[LAK + Boltzmann transport with a constant mean free path] rhodium telluride (Rh3Te8) [R-3, rhombohedral], geometry optimized at the r²SCAN level (remark: not checked against measurements; without dispersion, so weakly bound layers or chains may lie too far apart): orbital contribution to the transverse MR ratio (3-axis avg., B·λ = 100 T·nm) = 0.50 %, orbital contribution to the transverse MR ratio (3-axis avg., B·λ = 1000 T·nm) = 21 %, longitudinal orbital MR ratio [ρ(B) − ρ(0)]/ρ(0) at Bℓ = 100 T nm, three-axis mean = 0.32 %, longitudinal orbital MR ratio [ρ(B) − ρ(0)]/ρ(0) at Bℓ = 1000 T nm, three-axis mean = 7.4 %
[r2SCAN+SOC + Boltzmann transport with a constant mean free path] delta′-NbN [P63/mmc], r2SCAN structure (remark: not checked against measurements): orbital contribution to the transverse MR ratio (3-axis avg., B·λ = 100 T·nm) = 0.31 %, orbital contribution to the transverse MR ratio (3-axis avg., B·λ = 1000 T·nm) = 21 %, longitudinal orbital MR ratio [ρ(B) − ρ(0)]/ρ(0) at Bℓ = 100 T nm, three-axis mean = 0.017 %, longitudinal orbital MR ratio [ρ(B) − ρ(0)]/ρ(0) at Bℓ = 1000 T nm, three-axis mean = 0.71 %
[HSE06 + Boltzmann transport with a constant mean free path] SrPtIn4 intermetallic [Cmcm, orthorhombic], r2SCAN-relaxed structure, a < c < b (remark: not checked against measurements): orbital contribution to the transverse MR ratio (3-axis avg., B·λ = 100 T·nm) = 3.4 %, orbital contribution to the transverse MR ratio (3-axis avg., B·λ = 1000 T·nm) = 63 %, longitudinal orbital MR ratio [ρ(B) − ρ(0)]/ρ(0) at Bℓ = 100 T nm, three-axis mean = 1.2 %, longitudinal orbital MR ratio [ρ(B) − ρ(0)]/ρ(0) at Bℓ = 1000 T nm, three-axis mean = 19 %
[r2SCAN+SOC + Boltzmann transport with a constant mean free path] tantalum ruthenium boride (Ta3Ru5B2) [P4/mbm, tetragonal], geometry optimized at the r²SCAN level (remark: not checked against measurements): orbital contribution to the transverse MR ratio (3-axis avg., B·λ = 100 T·nm) = 1.7 %, orbital contribution to the transverse MR ratio (3-axis avg., B·λ = 1000 T·nm) = 42 %, longitudinal orbital MR ratio [ρ(B) − ρ(0)]/ρ(0) at Bℓ = 100 T nm, three-axis mean = 0.29 %, longitudinal orbital MR ratio [ρ(B) − ρ(0)]/ρ(0) at Bℓ = 1000 T nm, three-axis mean = 11 %
[r2SCAN + Boltzmann transport with a constant mean free path] BaNi2P4 [Immm], r2SCAN structure, axes a < b < c (remark: not checked against measurements): orbital contribution to the transverse MR ratio (3-axis avg., B·λ = 100 T·nm) = 1.3 %, orbital contribution to the transverse MR ratio (3-axis avg., B·λ = 1000 T·nm) = 47 %, longitudinal orbital MR ratio [ρ(B) − ρ(0)]/ρ(0) at Bℓ = 100 T nm, three-axis mean = 0.28 %, longitudinal orbital MR ratio [ρ(B) − ρ(0)]/ρ(0) at Bℓ = 1000 T nm, three-axis mean = 7.3 %
[r2SCAN + Boltzmann transport with a constant mean free path] yttrium lead carbide (Y3PbC) [Pm-3m, cubic], geometry optimized at the r²SCAN level (remark: not checked against measurements): orbital contribution to the transverse MR ratio (3-axis avg., B·λ = 100 T·nm) = 0.52 %, orbital contribution to the transverse MR ratio (3-axis avg., B·λ = 1000 T·nm) = 17 %, longitudinal orbital MR ratio [ρ(B) − ρ(0)]/ρ(0) at Bℓ = 100 T nm, three-axis mean = 0.083 %, longitudinal orbital MR ratio [ρ(B) − ρ(0)]/ρ(0) at Bℓ = 1000 T nm, three-axis mean = 1.6 %
[HSE06 + Boltzmann transport with a constant mean free path] titanium aluminum nitride (Ti3AlN) [Pm-3m, cubic], geometry optimized at the r²SCAN level (remark: not checked against measurements; the lattice has imaginary phonons at 295 K in one or more functionals): orbital contribution to the transverse MR ratio (3-axis avg., B·λ = 100 T·nm) = 2.2 %, orbital contribution to the transverse MR ratio (3-axis avg., B·λ = 1000 T·nm) = 78 %, longitudinal orbital MR ratio [ρ(B) − ρ(0)]/ρ(0) at Bℓ = 100 T nm, three-axis mean = 1.3 %, longitudinal orbital MR ratio [ρ(B) − ρ(0)]/ρ(0) at Bℓ = 1000 T nm, three-axis mean = 32 %
[PBEsol + Boltzmann transport with a constant mean free path] YMgZn intermetallic [P-62m, hexagonal], geometry optimized at the r²SCAN level (remark: not checked against measurements): orbital contribution to the transverse MR ratio (3-axis avg., B·λ = 100 T·nm) = 2.7 %, orbital contribution to the transverse MR ratio (3-axis avg., B·λ = 1000 T·nm) = 57 %, longitudinal orbital MR ratio [ρ(B) − ρ(0)]/ρ(0) at Bℓ = 100 T nm, three-axis mean = 1.4 %, longitudinal orbital MR ratio [ρ(B) − ρ(0)]/ρ(0) at Bℓ = 1000 T nm, three-axis mean = 27 %
[r2SCAN+SOC + Boltzmann transport with a constant mean free path] niobium telluride (Nb3Te4) [P6_3/m, hexagonal], geometry optimized at the r²SCAN level (remark: not checked against measurements; without dispersion, so weakly bound layers or chains may lie too far apart): orbital contribution to the transverse MR ratio (3-axis avg., B·λ = 100 T·nm) = 1.3 %, orbital contribution to the transverse MR ratio (3-axis avg., B·λ = 1000 T·nm) = 57 %, longitudinal orbital MR ratio [ρ(B) − ρ(0)]/ρ(0) at Bℓ = 100 T nm, three-axis mean = 0.57 %, longitudinal orbital MR ratio [ρ(B) − ρ(0)]/ρ(0) at Bℓ = 1000 T nm, three-axis mean = 16 %
[LAK + Boltzmann transport with a constant mean free path] lutetium tin carbide (Lu3SnC) [Pm-3m, cubic], geometry optimized at the r²SCAN level (remark: not checked against measurements): orbital contribution to the transverse MR ratio (3-axis avg., B·λ = 100 T·nm) = 0.42 %, orbital contribution to the transverse MR ratio (3-axis avg., B·λ = 1000 T·nm) = 16 %, longitudinal orbital MR ratio [ρ(B) − ρ(0)]/ρ(0) at Bℓ = 100 T nm, three-axis mean = 0.067 %, longitudinal orbital MR ratio [ρ(B) − ρ(0)]/ρ(0) at Bℓ = 1000 T nm, three-axis mean = 2.2 %
[r2SCAN + Boltzmann transport with a constant mean free path] YAu3 intermetallic [Pmmn, orthorhombic], r2SCAN-relaxed structure, a < c < b (remark: not checked against measurements): orbital contribution to the transverse MR ratio (3-axis avg., B·λ = 100 T·nm) = 2.5 %, orbital contribution to the transverse MR ratio (3-axis avg., B·λ = 1000 T·nm) = 66 %, longitudinal orbital MR ratio [ρ(B) − ρ(0)]/ρ(0) at Bℓ = 100 T nm, three-axis mean = 1.0 %, longitudinal orbital MR ratio [ρ(B) − ρ(0)]/ρ(0) at Bℓ = 1000 T nm, three-axis mean = 15 %
[r2SCAN + Boltzmann transport with a constant mean free path] Pd2Be [I4/mmm], r2SCAN structure (remark: not checked against measurements): orbital contribution to the transverse MR ratio (3-axis avg., B·λ = 100 T·nm) = 0.35 %, orbital contribution to the transverse MR ratio (3-axis avg., B·λ = 1000 T·nm) = 14 %, longitudinal orbital MR ratio [ρ(B) − ρ(0)]/ρ(0) at Bℓ = 100 T nm, three-axis mean = 0.12 %, longitudinal orbital MR ratio [ρ(B) − ρ(0)]/ρ(0) at Bℓ = 1000 T nm, three-axis mean = 3.8 %
[r2SCAN + Boltzmann transport with a constant mean free path] body-centered cubic potassium, geometry optimized at the r²SCAN level (remark: not checked against measurements): orbital contribution to the transverse MR ratio (3-axis avg., B·λ = 100 T·nm) = 0.00 %, orbital contribution to the transverse MR ratio (3-axis avg., B·λ = 1000 T·nm) = 0.001 %, longitudinal orbital MR ratio [ρ(B) − ρ(0)]/ρ(0) at Bℓ = 100 T nm, three-axis mean = 0.00 %, longitudinal orbital MR ratio [ρ(B) − ρ(0)]/ρ(0) at Bℓ = 1000 T nm, three-axis mean = 0.00 %
[HSE06 + Boltzmann transport with a constant mean free path] niobium tin carbide MAX phase, geometry optimized at the r²SCAN level (remark: not checked against measurements): orbital contribution to the transverse MR ratio (3-axis avg., B·λ = 100 T·nm) = 0.60 %, orbital contribution to the transverse MR ratio (3-axis avg., B·λ = 1000 T·nm) = 23 %, longitudinal orbital MR ratio [ρ(B) − ρ(0)]/ρ(0) at Bℓ = 100 T nm, three-axis mean = 0.20 %, longitudinal orbital MR ratio [ρ(B) − ρ(0)]/ρ(0) at Bℓ = 1000 T nm, three-axis mean = 6.2 %
[HSE06 + Boltzmann transport with a constant mean free path] CaPtCd intermetallic [Pnma, orthorhombic], relaxed using the r2SCAN functional, b the shortest axis and c the longest (remark: not checked against measurements): orbital contribution to the transverse MR ratio (3-axis avg., B·λ = 100 T·nm) = 2.9 %, orbital contribution to the transverse MR ratio (3-axis avg., B·λ = 1000 T·nm) = 54 %, longitudinal orbital MR ratio [ρ(B) − ρ(0)]/ρ(0) at Bℓ = 100 T nm, three-axis mean = 1.4 %, longitudinal orbital MR ratio [ρ(B) − ρ(0)]/ρ(0) at Bℓ = 1000 T nm, three-axis mean = 21 %
[PBEsol + Boltzmann transport with a constant mean free path] Cu2Bi2YO4Se2 [I4/mmm, tetragonal], geometry optimized at the r²SCAN level (remark: not checked against measurements): orbital contribution to the transverse MR ratio (3-axis avg., B·λ = 100 T·nm) = 2.0 %, orbital contribution to the transverse MR ratio (3-axis avg., B·λ = 1000 T·nm) = 54 %, longitudinal orbital MR ratio [ρ(B) − ρ(0)]/ρ(0) at Bℓ = 100 T nm, three-axis mean = 0.60 %, longitudinal orbital MR ratio [ρ(B) − ρ(0)]/ρ(0) at Bℓ = 1000 T nm, three-axis mean = 8.4 %
[r2SCAN+SOC + Boltzmann transport with a constant mean free path] CsCl-type PdMg, geometry optimized at the r²SCAN level (remark: not checked against measurements; the lattice has imaginary phonons at 295 K in one or more functionals): orbital contribution to the transverse MR ratio (3-axis avg., B·λ = 100 T·nm) = 1.6 %, orbital contribution to the transverse MR ratio (3-axis avg., B·λ = 1000 T·nm) = 30 %, longitudinal orbital MR ratio [ρ(B) − ρ(0)]/ρ(0) at Bℓ = 100 T nm, three-axis mean = 0.18 %, longitudinal orbital MR ratio [ρ(B) − ρ(0)]/ρ(0) at Bℓ = 1000 T nm, three-axis mean = 2.2 %
[HSE06 + Boltzmann transport with a constant mean free path] Lu3Ir intermetallic [Pnma, orthorhombic], geometry optimized at the r²SCAN level, axis convention c < a < b (remark: not checked against measurements): orbital contribution to the transverse MR ratio (3-axis avg., B·λ = 100 T·nm) = 4.3 %, orbital contribution to the transverse MR ratio (3-axis avg., B·λ = 1000 T·nm) = 92 %, longitudinal orbital MR ratio [ρ(B) − ρ(0)]/ρ(0) at Bℓ = 100 T nm, three-axis mean = 1.8 %, longitudinal orbital MR ratio [ρ(B) − ρ(0)]/ρ(0) at Bℓ = 1000 T nm, three-axis mean = 30 %
[r2SCAN + Boltzmann transport with a constant mean free path] Pd3Ga7 intermetallic [Im-3m, cubic], geometry optimized at the r²SCAN level (remark: not checked against measurements): orbital contribution to the transverse MR ratio (3-axis avg., B·λ = 100 T·nm) = 3.4 %, orbital contribution to the transverse MR ratio (3-axis avg., B·λ = 1000 T·nm) = 64 %, longitudinal orbital MR ratio [ρ(B) − ρ(0)]/ρ(0) at Bℓ = 100 T nm, three-axis mean = 2.3 %, longitudinal orbital MR ratio [ρ(B) − ρ(0)]/ρ(0) at Bℓ = 1000 T nm, three-axis mean = 36 %
[HSE06 + Boltzmann transport with a constant mean free path] lithium strontium germanide (LiSr2Ge3) [Fmmm, orthorhombic], r²SCAN geometry, a < b < c setting (remark: not checked against measurements): orbital contribution to the transverse MR ratio (3-axis avg., B·λ = 100 T·nm) = 0.93 %, orbital contribution to the transverse MR ratio (3-axis avg., B·λ = 1000 T·nm) = 43 %, longitudinal orbital MR ratio [ρ(B) − ρ(0)]/ρ(0) at Bℓ = 100 T nm, three-axis mean = 0.24 %, longitudinal orbital MR ratio [ρ(B) − ρ(0)]/ρ(0) at Bℓ = 1000 T nm, three-axis mean = 3.5 %
[LAK + Boltzmann transport with a constant mean free path] Ca5Au2 intermetallic [C2/c, monoclinic], relaxed using the r2SCAN functional, b the shortest axis and a the longest (remark: not checked against measurements): orbital contribution to the transverse MR ratio (3-axis avg., B·λ = 100 T·nm) = 5.0 %, orbital contribution to the transverse MR ratio (3-axis avg., B·λ = 1000 T·nm) = 96 %, longitudinal orbital MR ratio [ρ(B) − ρ(0)]/ρ(0) at Bℓ = 100 T nm, three-axis mean = 3.0 %, longitudinal orbital MR ratio [ρ(B) − ρ(0)]/ρ(0) at Bℓ = 1000 T nm, three-axis mean = 48 %
[r2SCAN + Boltzmann transport with a constant mean free path] YRh5 [P6/mmm], r2SCAN structure (remark: not checked against measurements): orbital contribution to the transverse MR ratio (3-axis avg., B·λ = 100 T·nm) = 3.7 %, orbital contribution to the transverse MR ratio (3-axis avg., B·λ = 1000 T·nm) = 64 %, longitudinal orbital MR ratio [ρ(B) − ρ(0)]/ρ(0) at Bℓ = 100 T nm, three-axis mean = 1.8 %, longitudinal orbital MR ratio [ρ(B) − ρ(0)]/ρ(0) at Bℓ = 1000 T nm, three-axis mean = 23 %
[r2SCAN+SOC + Boltzmann transport with a constant mean free path] BaPtAs2 [Cmcm], r2SCAN structure, axes c < a < b (remark: not checked against measurements): orbital contribution to the transverse MR ratio (3-axis avg., B·λ = 100 T·nm) = 2.1 %, orbital contribution to the transverse MR ratio (3-axis avg., B·λ = 1000 T·nm) = 59 %, longitudinal orbital MR ratio [ρ(B) − ρ(0)]/ρ(0) at Bℓ = 100 T nm, three-axis mean = 1.0 %, longitudinal orbital MR ratio [ρ(B) − ρ(0)]/ρ(0) at Bℓ = 1000 T nm, three-axis mean = 23 %
[HSE06 + Boltzmann transport with a constant mean free path] Au2HfAl [Fm-3m], r2SCAN structure (remark: not checked against measurements; the lattice has imaginary phonons at 295 K in one or more functionals): orbital contribution to the transverse MR ratio (3-axis avg., B·λ = 100 T·nm) = 0.40 %, orbital contribution to the transverse MR ratio (3-axis avg., B·λ = 1000 T·nm) = 7.4 %, longitudinal orbital MR ratio [ρ(B) − ρ(0)]/ρ(0) at Bℓ = 100 T nm, three-axis mean = 0.35 %, longitudinal orbital MR ratio [ρ(B) − ρ(0)]/ρ(0) at Bℓ = 1000 T nm, three-axis mean = 6.5 %
[PBEsol + Boltzmann transport with a constant mean free path] PtIn2 [Fm-3m], r2SCAN structure (remark: not checked against measurements): orbital contribution to the transverse MR ratio (3-axis avg., B·λ = 100 T·nm) = 0.45 %, orbital contribution to the transverse MR ratio (3-axis avg., B·λ = 1000 T·nm) = 17 %, longitudinal orbital MR ratio [ρ(B) − ρ(0)]/ρ(0) at Bℓ = 100 T nm, three-axis mean = 0.23 %, longitudinal orbital MR ratio [ρ(B) − ρ(0)]/ρ(0) at Bℓ = 1000 T nm, three-axis mean = 10 %
[r2SCAN+SOC + Boltzmann transport with a constant mean free path] Y5Ni2Bi intermetallic [I4/mcm, tetragonal], geometry optimized at the r²SCAN level (remark: not checked against measurements): orbital contribution to the transverse MR ratio (3-axis avg., B·λ = 100 T·nm) = 5.8 %, orbital contribution to the transverse MR ratio (3-axis avg., B·λ = 1000 T·nm) = 120 %, longitudinal orbital MR ratio [ρ(B) − ρ(0)]/ρ(0) at Bℓ = 100 T nm, three-axis mean = 3.1 %, longitudinal orbital MR ratio [ρ(B) − ρ(0)]/ρ(0) at Bℓ = 1000 T nm, three-axis mean = 39 %
[r2SCAN+SOC + Boltzmann transport with a constant mean free path] PdGa intermetallic [P2_13, cubic], geometry optimized at the r²SCAN level (remark: not checked against measurements): orbital contribution to the transverse MR ratio (3-axis avg., B·λ = 100 T·nm) = 2.4 %, orbital contribution to the transverse MR ratio (3-axis avg., B·λ = 1000 T·nm) = 74 %, longitudinal orbital MR ratio [ρ(B) − ρ(0)]/ρ(0) at Bℓ = 100 T nm, three-axis mean = 0.65 %, longitudinal orbital MR ratio [ρ(B) − ρ(0)]/ρ(0) at Bℓ = 1000 T nm, three-axis mean = 11 %
[r2SCAN+SOC + Boltzmann transport with a constant mean free path] tetragonal molybdenum digermanide, geometry optimized at the r²SCAN level (remark: not checked against measurements): orbital contribution to the transverse MR ratio (3-axis avg., B·λ = 100 T·nm) = 0.91 %, orbital contribution to the transverse MR ratio (3-axis avg., B·λ = 1000 T·nm) = 40 %, longitudinal orbital MR ratio [ρ(B) − ρ(0)]/ρ(0) at Bℓ = 100 T nm, three-axis mean = 0.11 %, longitudinal orbital MR ratio [ρ(B) − ρ(0)]/ρ(0) at Bℓ = 1000 T nm, three-axis mean = 1.2 %
[HSE06 + Boltzmann transport with a constant mean free path] L12 SnNi3 [Pm-3m, cubic], geometry optimized at the r²SCAN level (remark: not checked against measurements): orbital contribution to the transverse MR ratio (3-axis avg., B·λ = 100 T·nm) = 1.9 %, orbital contribution to the transverse MR ratio (3-axis avg., B·λ = 1000 T·nm) = 85 %, longitudinal orbital MR ratio [ρ(B) − ρ(0)]/ρ(0) at Bℓ = 100 T nm, three-axis mean = 1.4 %, longitudinal orbital MR ratio [ρ(B) − ρ(0)]/ρ(0) at Bℓ = 1000 T nm, three-axis mean = 42 %
[LAK + Boltzmann transport with a constant mean free path] yttrium gold silicide (YAuSi) [P6_3/mmc, hexagonal], geometry optimized at the r²SCAN level (remark: not checked against measurements): orbital contribution to the transverse MR ratio (3-axis avg., B·λ = 100 T·nm) = 1.1 %, orbital contribution to the transverse MR ratio (3-axis avg., B·λ = 1000 T·nm) = 46 %, longitudinal orbital MR ratio [ρ(B) − ρ(0)]/ρ(0) at Bℓ = 100 T nm, three-axis mean = 0.29 %, longitudinal orbital MR ratio [ρ(B) − ρ(0)]/ρ(0) at Bℓ = 1000 T nm, three-axis mean = 6.8 %
[r2SCAN+SOC + Boltzmann transport with a constant mean free path] palladium lead arsenide (Pd3Pb2As) [Cmc2_1, orthorhombic], structure relaxed with r2SCAN, axes chosen so that a > b > c (remark: not checked against measurements): orbital contribution to the transverse MR ratio (3-axis avg., B·λ = 100 T·nm) = 1.9 %, orbital contribution to the transverse MR ratio (3-axis avg., B·λ = 1000 T·nm) = 47 %, longitudinal orbital MR ratio [ρ(B) − ρ(0)]/ρ(0) at Bℓ = 100 T nm, three-axis mean = 0.60 %, longitudinal orbital MR ratio [ρ(B) − ρ(0)]/ρ(0) at Bℓ = 1000 T nm, three-axis mean = 11 %
[r2SCAN + Boltzmann transport with a constant mean free path] NbSn2 intermetallic [Fddd, orthorhombic], r²SCAN geometry, a < b < c setting (remark: not checked against measurements): orbital contribution to the transverse MR ratio (3-axis avg., B·λ = 100 T·nm) = 4.6 %, orbital contribution to the transverse MR ratio (3-axis avg., B·λ = 1000 T·nm) = 95 %, longitudinal orbital MR ratio [ρ(B) − ρ(0)]/ρ(0) at Bℓ = 100 T nm, three-axis mean = 1.8 %, longitudinal orbital MR ratio [ρ(B) − ρ(0)]/ρ(0) at Bℓ = 1000 T nm, three-axis mean = 25 %